DFT results

With HSE06, we obtain for CoV4Se8 (C2/m, monoclinic) (on the lattice of Ti4CoSe8) a theoretical bandgap energy of 0.00 eV. Calculations on Al2In6Sb3As5 (R3m, rhombohedral) (at 4 GPa) with r2SCAN yield a theoretical bandgap energy of 0.00 eV. With PBEsol, we obtain for Y4SiO8 (C2/m, monoclinic) a theoretical bandgap energy of 3.45 eV. With PBEsol, we obtain for KNaBeGeBr6 (R3) a theoretical bandgap energy of 3.38 eV. Calculations on Sc3Ga2InN6 (Amm2, orthorhombic) with r²SCAN-L yield a theoretical bandgap energy of 0.48 eV. Calculations on Cd2SeTe (P3m1, trigonal) with HSE06@PBE yield a theoretical bandgap energy of 0.88 eV. Calculations on C4H9NO4Se (Pc, monoclinic) (-0.8% biaxial strain in the (001) plane) with r²SCAN+D4+SOC yield a theoretical bandgap energy of 4.19 eV. Calculations on Al2Mo3 (P4/mbm, tetragonal) with SOGGA11 yield a theoretical bandgap energy of 0.00 eV. With LAK, we obtain for InAg2LaO2Se2 (P4mm, tetragonal) (on the lattice of LaAg2BiO2Se2) a theoretical bandgap energy of 0.00 eV. Calculations on Nb3TaB4 (Pm-3m, cubic) (-1.6% uniaxial strain along [110]) with HSE06 yield a theoretical bandgap energy of 0.00 eV. Calculations on ZnPt2Sc (Fm-3m, cubic) with HSE12s yield a theoretical bandgap energy of 0.00 eV. With HSE06, we obtain for Cu2HgGeSe3Te (Cm) (+2.4% uniaxial strain along [010]) (remark: doubtful) a theoretical bandgap energy of 0.34 eV. With HSE06, we obtain for Mn2Ir2Co2GaSi (P-4m2) (+1.5% biaxial strain in the (001) plane, other dimensions held) a theoretical bandgap energy of 0.00 eV. Calculations on PdIrScB2 (I-4m2, tetragonal) with r²SCAN+rVV10 yield a theoretical bandgap energy of 0.00 eV. With HSE06, we obtain for W18O49 (purple tungsten oxide) (P2/m, monoclinic) (+1.5% biaxial strain in the (001) plane, other dimensions held) (remark: doubtful: the cell isn't fully relaxed) a theoretical bandgap energy of 0.00 eV. Calculations on Co2AsO6 (P-31m, trigonal) with PBEsol+DMFT yield a theoretical bandgap energy of 0.00 eV.